At the rev-vdW-DF2 level, the reaction Al(C2H5)2(acac)* → Al(C2H5)(acac)* + C2H5* on Al/Rh-terminated RhAl(110) (acac: acetylacetonate) (remark: this method puts whole depositions too far uphill) shows a ΔrE for separately adsorbed species of -0.39 eV.

At the r2SCAN+rVV10//rev-vdW-DF2 level, the reaction CH2C* → CHC* + H* on Al/Ni-terminated NiAl(110) (remark: not checked against measurements) shows a ΔrE for separately adsorbed species of 0.01 eV.

At the RPBE//rev-vdW-DF2 level, the formation of C* and CCCCC* from open-chain C6* on the Al-terminated RuAl(100) slab (chain-C6: a chain of bare carbon atoms) (remark: not checked against measurements) shows a ΔrE for separately adsorbed species of 0.50 eV.

According to r2SCAN+rVV10, the reaction O-H* + TiCl4 → O-TiCl3* + HCl on OH-covered Cu₂O(100) (5.6 bridging OH per nm²), a model for native Cu oxide (cell footprint 1.43 nm²) (remark: not checked against measurements; other bonds change too) has a reaction energy from the separated reactants to the adsorbed products of -1.52 eV, an energy of the separated products relative to the separated reactants of -0.84 eV and a product desorption energy of 0.68 eV.

At the r2SCAN+rVV10//rev-vdW-DF2 level, hydrogen transfer from adsorbed Ta(NH)Cl₄ to the N-terminated ε-TaN(10-11) surface to form adsorbed TaNCl₄ (remark: this method puts whole depositions too far uphill; a bond is so stretched that an adsorbate may be little more than its pieces) shows a ΔrE for separately adsorbed species of 0.34 eV.

According to r2SCAN+rVV10//rev-vdW-DF2, the reaction Ru(CH3NC(CH3)NCH2)* → Ru* + CH3NC(CH3)NCH2* on Ru/Si-terminated CsCl-type RuSi(110) (remark: this method puts whole depositions too far uphill) has a ΔrE for separately adsorbed species of 0.65 eV.

According to r2SCAN+rVV10, the etch step *NbO + *Cl → NbOCl(g) (the Nb is an adatom, and takes Cl from the terrace) on Nb(110) with a terrace Cl density of 0.8 per nm² (simulation cell with a 1.23 nm² cross-section parallel to the surface) (remark: not checked against measurements) has an energy change of the surface reaction up to the adsorbed products, without desorption of 0.30 eV and a ΔE_rxn with the product adsorbed in its lowest-energy form found of 0.03 eV.

According to optB88-vdW//r2SCAN+rVV10, the reaction HfCl4 → HfCl3* + Cl* at a full inhibitor layer of iodoethane (bound by EtI → C2H4* + I* + ½ H2; 2.5 per nm²), less one molecule per cell, on bare Ru(0001) surface (cell footprint 1.57 nm²) (remark: not checked against measurements) has a reaction energy from the separated reactants to the adsorbed products of -2.18 eV.

At the optB88-vdW//rev-vdW-DF2 level, the reaction Al(Me-amd)(C2H5)2* → Al(C2H5)2* + Me-amd* on Al-terminated θ-CuAl2(001) (Me-amd: N,N'-dimethylacetamidinate) (remark: this method puts whole depositions too far uphill) shows a ΔrE for separately adsorbed species of 0.35 eV.

According to optB88-vdW//rev-vdW-DF2, the loss of one Br atom from adsorbed Ti(NH₂)Br₃ to the N/Ti-terminated TiN(100) surface, leaving Ti(NH₂)Br₂* and Br* (remark: this method puts whole depositions too far uphill) has a ΔrE for separately adsorbed species of 0.86 eV.

At the RPBE//r2SCAN+rVV10 level, the etch step *WO2 + *Cl → WO2Cl(g) (the W is an adatom, and takes Cl from the terrace) on W(110) with a terrace Cl density of 3.5 per nm² (simulation cell with a 1.13 nm² cross-section parallel to the surface) (remark: not checked against measurements) shows an energy change of the surface reaction up to the adsorbed products, without desorption of 0.30 eV.

According to r2SCAN+rVV10//rev-vdW-DF2, the reaction SiCl2OCH(CH2N(CH3)2)(CH3)* → dmap* + SiCl2* on Ni/Si-terminated NiSi(010) (axes b < a < c) (dmap: 1-dimethylamino-2-propoxide) (remark: not checked against measurements; the surface itself rearranges) has a ΔrE for separately adsorbed species of -0.43 eV.

At the PBE0-D3(BJ) on r2SCAN+rVV10 geometries level, the reaction Si-O + H2S → Si-SH + H-O of one molecule with one Si-O bond in organosilicate glass (SiCOH) with two methyl groups to three Si (modelled as Si27C18O45H54) (mean over 3 typical bonds) (remark: the same calculation in r2SCAN+rVV10 missed its lab check on reaction energies; the glass is a bond-switching model) shows an E(product) − E(empty glass) − E(free molecule) of 0.72 eV.

According to optB88-vdW//rev-vdW-DF2, the bond scission of adsorbed BHN(CH₃)₂ that gives BN(CH₃)₂* and H* on molybdenum (321) (remark: not checked against measurements) has a ΔrE for separately adsorbed species of -0.40 eV.

At the r2SCAN+rVV10 level, the reaction CH3* + H* → CH4(g) (recombinative desorption) at the two atoms of one dimer (Si-CH3 and Ge-H) on otherwise clean Si(001)-2×1 (2.36 nm² cell) (remark: not checked against measurements; other bonds change too; the surface rearranged as it relaxed) shows a ΔE_rxn (separated products) of 1.46 eV, a pre-desorption reaction energy (to adsorbed products) of 1.27 eV and an E_des of the gaseous product of 0.19 eV.

According to r2SCAN+rVV10, the ligand transfer F* + TiCl4 → Cl* + TiFCl3, which hands Cl to a top Al atom (originally bonded to 3 O and 3 F) on (0001) surface of fluorinated α-Al₂O₃, 15.3 F atoms/nm² (simulation cell with a 1.37 nm² cross-section parallel to the surface) (remark: not checked against measurements; a surface atom is also pulled from its site) has a ΔE_rxn (separated reactants → adsorbed products, before desorption) of 1.44 eV.